compound & space group & case & theory & remark & result \\
\hline
C2 Mo1 Ta1 & P4/mmm, #123 & - & DFT-PBE & - & density of electronic states g(E) within roughly 0.2 eV on either side of the Fermi level 0.472 states/eV per atom; polycrystalline shear modulus in the Voigt-Reuss-Hill approximation 193.4 GPa; Young's modulus E in the Hill approximation 484.7 GPa; second-order elastic constant C$_{11}$ 579.3 GPa; second-order elastic constant C$_{12}$ 251.6 GPa; second-order elastic constant C$_{13}$ 153.3 GPa \\
Ga8 Na1 Pd1 & C2/m, #12 & - & DFT (LDA) & doubtful & density of electronic states g(E) within roughly 0.2 eV on either side of the Fermi level 0.297 states/eV per atom \\
MoSnS4 & Cmmm & at 3 GPa & DFT (r2SCAN) & - & density of electronic states g(E) within roughly 0.2 eV on either side of the Fermi level 0.465 states/eV per atom \\
Ag2 Te1 & F-43m, #216 & at p = 2 GPa & revPBE & doubtful: the average over energy may be far from the value at the Fermi level itself, and can even change the other way & density of electronic states g(E) within roughly 0.2 eV on either side of the Fermi level 0.100 states/eV per atom \\
C1 N2 Nb4 & I4/mmm, #139 & - & DFT (LDA) & - & density of electronic states g(E) within roughly 0.2 eV on either side of the Fermi level 0.472 states/eV per atom \\
Mo1 N2 Zr1 & R-3m, #166 & - & DFT-PBEsol & - & density of electronic states g(E) within roughly 0.2 eV on either side of the Fermi level 0.532 states/eV per atom; average electron speed at the Fermi level 4.848 10⁵ m/s \\
delta-TiN & - & (110) in-plane biaxial strain of +1.5%, no out-of-plane cell relaxation & DFT-PBE & - & density of electronic states g(E) within roughly 0.2 eV on either side of the Fermi level 0.446 states/eV per atom; average electron speed at the Fermi level 6.731 10⁵ m/s; strain energy 8.533 meV atom⁻¹; mean in-plane normal stress in the tension-positive convention 9.370 GPa \\
Cu1 Ir1 & P-6m2, #187 & ε_[1-100] = -2.25%, uniaxial & DFT-PBE & - & density of electronic states g(E) within roughly 0.2 eV on either side of the Fermi level 1.163 states/eV per atom; average electron speed at the Fermi level 3.116 10⁵ m/s \\
NbWSrKO6 & F-43m & on the lattice of KCaWNbO6 & DFT-PBE & - & density of electronic states g(E) within roughly 0.2 eV on either side of the Fermi level 0.239 states/eV per atom \\
MoTe2 & - & sheet, +1.5% biaxial strain in its plane & DFT-PBE & - & density of electronic states g(E) within roughly 0.2 eV on either side of the Fermi level 0.233 states/eV per atom; strain energy 5.473 meV atom⁻¹; mean normal membrane stress (tension positive) 1.542 N/m \\
H6 Hf1 Pb1 & R-3m, #166 & with the lattice vectors of BaHfH$_{6}$ & DFT-PBE & - & density of electronic states g(E) within roughly 0.2 eV on either side of the Fermi level 0.266 states/eV per atom \\
MnIn2TiO6 & P-6m2 & -3% uniaxial strain along [11-20] & DFT (LDA) & doubtful: the average over energy may be far from the value at the Fermi level itself, and can even change the other way & density of electronic states g(E) within roughly 0.2 eV on either side of the Fermi level 0.343 states/eV per atom; spin polarization around the Fermi energy -14.89 % \\
Fe6 Ga1 Sn1 & P-6m2, #187 & ferromagnetically ordered & SCAN & - & density of electronic states g(E) within roughly 0.2 eV on either side of the Fermi level 0.582 states/eV per atom; spin polarization around the Fermi energy -25.17 %; maximum local spin moment 2.515 μB \\
As1 Ga2 N2 Sb1 & I-4m2, #119 & - & DFT-PBE & - & density of electronic states g(E) within roughly 0.2 eV on either side of the Fermi level 0.294 states/eV per atom \\
Cu2MnSnO4 & I-42m & - & DFT (LDA) & doubtful & density of electronic states g(E) within roughly 0.2 eV on either side of the Fermi level 0.367 states/eV per atom; spin polarization around the Fermi energy 66.46 % \\
As1 B4 N3 & Pmm2, #25 & - & PBE+D4 & - & density of electronic states g(E) within roughly 0.2 eV on either side of the Fermi level 0.044 states/eV per atom \\